DFT results

* LaCaSrBaTe4 in P2/m, monoclinic: BEEF-vdW calculated Eg 0.00 eV
* CrZrB in P4/nmm, tetragonal: hybrid DFT (HSE06) calculated Eg 0.00 eV
* CrV5 in P63/mmc, hexagonal: DFT (r2SCAN) calculated Eg 0.00 eV
* InAu6 in R-3, rhombohedral: hybrid DFT (HSE06) calculated Eg 0.00 eV
* Al6Rh5Ru in Immm, orthorhombic, (001) facet, 18.9 Å film: MGGAC calculated Eg 0.00 eV
* WCr in Imma: DFT (PBEsol) calculated Eg 0.00 eV
* MoAl4 in I4/m, (100) surface, 13.1 Å film: hybrid DFT (HSE06) calculated Eg 0.00 eV
* Pb4SnSSe4 in R3m: TASK calculated Eg 1.07 eV